Simulation summary

gaseous MoCpBr2, name: dibromo(cyclopentadienyl)molybdenum | binary-encounter-Bethe (BEB) theory on Hartree-Fock orbitals with an ωB97M-V threshold (remark: not checked against measurements; Hartree-Fock's electronic state may differ from DFT's) | electron-impact TICS at 8 eV 0.0459 Å² | electron-impact TICS at 10 eV 0.367 Å² | electron-impact TICS at 12 eV 1.73 Å² | electron-impact TICS at 15 eV 4.97 Å² | electron-impact TICS at 20 eV 9.99 Å² | electron-impact TICS at 30 eV 16.7 Å²
gas-phase reaction [ZnH(NEtMe)]2 → 2 ZnH(NEtMe) | CCSD(T)//PBE0-D3(BJ) (remark: not checked against measurements) | ΔH$_{diss}$ at 298 K 165.6 kJ/mol
reaction Hf(HN(CH$_{3}$)$_{2}$)(NH$_{2}$)* → Hf(NH$_{2}$)* + HN(CH$_{3}$)$_{2}$* on Hf/N-terminated HfN(100) | rev-vdW-DF2 (remark: this method missed its lab check; the program warned about an electronic state; no saddle, as the path falls straight to the products) | top of the proposed energy profile, referenced to the adsorbed reactant 0.73 eV
reaction 1/2 [RhCl3]2(g) + 3 SiH2Cl2(g) → Rh(s) + 3 SiHCl3(g) + 3/2 H2(g) | RPBE//rev-vdW-DF2 (remark: this method missed its lab check, putting depositions too far uphill) | reaction energy (electronic) -3.74 eV | reaction free energy at 200 °C with each gas at 1 bar -4.10 eV | reaction free energy at 300 °C with each gas at 1 bar -4.17 eV | reaction free energy at 400 °C with each gas at 1 bar -4.23 eV
amorphous In-Ga oxide (In:Ga = 1:2), O atom (of a hydroxyl; neighbours Ga at 1.97 Å (which has 5 O), Ga at 1.99 Å (6 O); H at 0.970 Å; 0.97 Å from the defect) at interstitial H (charge +1; as a hydroxyl; nearest metals Ga at 2.5 Å, Ga at 2.5 Å, Ga at 2.7 Å, Ga at 3.3 Å and Ga at 3.5 Å) | DFT-r2SCAN (remark: such values missed their lab check; a learned potential made the glass) | ¹⁷O quadrupolar coupling constant C_Q -6.19 MHz | η$_{Q}$ 0.40
interstitial H near the interface of SiO2 on the polar faces of 4H-SiC, 1.5 Å into the amorphous SiO2 from interface 2, the C face, (000-1), of 4H-SiC against SiO2, bonded to 2 O at charge +1, bonded to 1 O at charge -1 | DFT-HSE06 (remark: one site in one model; the H stays a proton, with its electrons on the stack's own atoms; this method missed its lab check) | isotropic C$\bar{1}$3 HFC of the atom with the most spin, q = 0 117.3 MHz
gas-phase dissociative ionization e⁻ + GaH2(SMe) → GaH(SMe) + H⁺ + 2 e⁻ | r2SCAN-D4//ωB97X-D3(BJ) (remark: not checked against measurements) | 0 K thermochemical limit for the reaction 16.86 eV
AlH2Cp adsorbed on Al-terminated γ-TiAl(110) | detailed balance with unit sticking on optB88-vdW//rev-vdW-DF2 (remark: the same calculation in rev-vdW-DF2 missed its lab check on binding energies; a bond is so stretched that an adsorbate may be little more than its pieces; some starts fell apart, so it may be short-lived) | log10 of the desorption rate constant in s⁻¹ at 200 °C -4.8 | log10 of the desorption rate constant in s⁻¹ at 300 °C -0.9 | log10 of the desorption rate constant in s⁻¹ at 400 °C 1.8
wz-Al$_{0.67}$Sc$_{0.33}$N with a cation-site B concentration of 4.17%, stress-free, one quasi-random Al30Sc16B2N48 cell, uniform polarization reversal through the layered hexagonal structure | DFT (LDA) (remark: not checked against measurements) | ferroelectric switching barrier 75.0 meV per formula unit | energy difference between the reversed and initial states at fixed dopant positions 2.7 meV per formula unit
gas-phase reaction Hf(CH3O)(MeCp)2(CH3) + SiH3NHSiH3 → Hf(N(SiH3)2)(CH3O)(MeCp)2 + CH4, second reactant: a molecular model of an imide bridge; surface modeled: silicon nitride | r2SCAN-D4//ωB97X-D3(BJ) (remark: not checked against measurements) | activation enthalpy at 298 K relative to the separated reactants on the singlet surface 78.1 kJ/mol
reaction CHCHCCH$_{2}$O* + O* → CHCHCCHO* + OH* on the Ru(10$\bar{1}$5) surface | harmonic transition-state theory on RPBE//rev-vdW-DF2 | 200 °C forward rate constant per site at unit coverages, log10(k/s⁻¹) -3.9 | 300 °C forward rate constant per site at unit coverages, log10(k/s⁻¹) -0.9 | 400 °C forward rate constant per site at unit coverages, log10(k/s⁻¹) 1.3 | log10 of the reverse reaction rate per site in s⁻¹ at unit coverages and 300 °C -2.3
amorphous InGaZnO4 of low density (4.75 g/cm³), O atom (bonded to 3 Ga at 1.85 to 1.93 Å), defect-free, quenched sample 2 | LAK on r2SCAN geometries (remark: such values missed their lab check; a learned potential made the glass) | ¹⁷O quadrupolar coupling constant C_Q 4.94 MHz
amorphous Ga-Zn oxide (Ga:Zn = 5:1), H atom (of a hydroxyl; nearest O at 0.970 and 2.28 Å; its O has Ga at 2.08 Å (which has 5 O), Ga at 2.10 Å (5 O), Ga at 2.14 Å (5 O)) at interstitial H (charge +1; as a hydroxyl; nearest metals Ga at 2.5 Å, Ga at 2.5 Å, Zn at 2.5 Å, Zn at 2.5 Å and Ga at 2.6 Å) | LAK on r2SCAN geometries (remark: such values missed their lab check, which had only other elements; a learned potential made the glass; includes a lasting rearrangement of the glass) | ²H quadrupole coupling constant C_Q 0.282 MHz | η$_{Q}$ 0.04
polar orthorhombic HfO$_{2}$ (space group 29) with cation-site Er at 12.5% and compensating O vacancies on 3.12% of the O sublattice, stress-free, one quasi-random Hf28Er4O62 cell, single domain, axis 1 the long one and 3 along the polarization as counted from fluorite | DFT (LDA) (remark: not checked against measurements) | elastic stiffness coefficient c44 (Voigt notation) 76 GPa | elastic stiffness coefficient c55 (Voigt notation) 67 GPa | elastic stiffness coefficient c66 (Voigt notation) 105 GPa
a-Ga-Zn-O (cation ratio Ga:Zn = 1:5), Ga atom (bonded to 4 O; 3.92 Å from the defect) at an O vacancy holding two H (charge +2; as one H on metal and a hydroxyl; the missing O was bonded to 2 Ga and 1 Zn; nearest metals Ga at 1.4 Å, Zn at 1.9 Å, Ga at 2.3 Å, Zn at 3.6 Å and Zn at 3.6 Å) | LAK on r2SCAN geometries (remark: such values missed their lab check; a learned potential made the glass; includes a lasting rearrangement of the glass; the sign means little, as η is near 1) | nuclear quadrupole coupling constant C_Q of ⁷¹Ga 11.9 MHz
isolated neutral Mg–W diatomic system, lowest electronic state found, head-on collision, by centre-of-mass energy | scalar-relativistic MP2 (remark: not checked against measurements) | r$_{min}$(E = 300 eV) 0.762 Å | r$_{min}$(E = 1000 eV) 0.540 Å | r$_{min}$(E = 3000 eV) 0.373 Å
gaseous Cu(acac)(CNMe)⁺, doublet, cation of: (acetylacetonato)(methyl isocyanide)copper | ωB97X-D3(BJ) | charge on the Cu atom from Hirshfeld population analysis (HPA) 0.69 e | Hirshfeld partial charge on the acetylacetonate (acac) group -0.02 e | Hirshfeld charge on the methyl isocyanide ligand 0.32 e | Hirshfeld spin on Cu 0.62 | Hirshfeld spin population on the acetylacetonato ligand 0.36 | Hirshfeld spin population on the methyl isocyanide ligand 0.02
the aqueous reaction H2O2 + W(O)2(OH)(OW(O)2(OH)) → W(O)2(OH)2 + W(O)2(OH)(OOH), undissociated molecules at 1 mol/L in pure water, no explicit solvent | ωB97M-V/SMD//B3LYP-D4 (remark: checked against only a few measurements) | change in Gibbs energy on reaction at 25 °C 18.3 kJ/mol | electronic reaction energy 23.0 kJ/mol
monoclinic hafnium oxide (P2$_{1}$/c), Cr$_{Hf}$ center, charge +2, spin 1, about C1 symmetry, nucleus: O with 3 Hf at 2.17 to 2.41 Å and 1 Cr at 2.18 Å, 2.18 Å from the atom with the most spin | DFT-HSE06 (remark: a lower, rearranged state exists) | ¹⁷O HFC principal value A$_{ii}$ (lowest in magnitude) -1.04 MHz | ¹⁷O HFC principal value A$_{ii}$ (second largest in magnitude) 2.81 MHz | oxygen-17 hyperfine interaction tensor eigenvalue farthest from zero -12.9 MHz | core correction A$_{1c}$ to the ¹⁷O Fermi-contact hyperfine coupling 2.88 MHz
dried amorphous SiO$_{2}$ surface exposing strained Si sites (free OH density 1.4 nm⁻²), reaction O-H* + SiMe3(NMe2) → O-SiMe3* + HNMe2 (SiMe3(NMe2) = (dimethylamino)trimethylsilane), 1.45 nm² cell, gas at 10 Pa | transition-state theory on r2SCAN+rVV10 (remark: this method missed its lab check on sticking probabilities; one patch of a glass that a learned potential made; the slab has a lower form; with estimated vibrations) | log10 of the pre-exponential factor for the reaction from the adsorbed state in s⁻¹ at 250 °C 14.8 | log10 of the rate constant from the adsorbed state in s⁻¹ at 250 °C 0.8
amorphous In-Ga-Zn oxide (In:Ga:Zn = 5:1:6), In atom (bonded to 5 O; 3.22 Å from the defect) at interstitial H (charge -1; as a hydroxyl; nearest metals Zn at 2.5 Å, In at 2.6 Å, In at 2.6 Å, Ga at 2.7 Å and Zn at 2.9 Å) | LAK on r2SCAN geometries (remark: such values missed their lab check, which had only other elements; a learned potential made the glass; it may ionize in a larger cell; metals trap two of the electrons, and in HSE06 such forms are almost never as stable as charge +1) | ¹¹⁵In NQCC (C_Q) 218 MHz
a (001) superlattice of perovskite SrTiO3 and BaZrO3, 3 and 1 cation planes in turn, stress-free, space group Pc | HSE06 on r2SCAN+rVV10 geometries (remark: not checked against measurements) | calculated band-gap energy 3.86 eV
the gas-phase reaction SiMe3(NC4H8) + NH3 → SiMe2(NH2)(NC4H8) + CH4, NC4H8: pyrrolidino | CCSD(T)//PBE0-D3(BJ) (remark: not checked against measurements; the barrier from the reactants' complex may be much higher) | ΔH^‡ at 298 K for one step, referenced to isolated reactants 211.2 kJ/mol
reaction AlH(OH)$_{2}$(g) → AlH(OH)(g) + OH(g) | CCSD(T)//ωB97X-D3(BJ) (remark: not checked against measurements) | bond strength (BDE, 0 K) 5.58 eV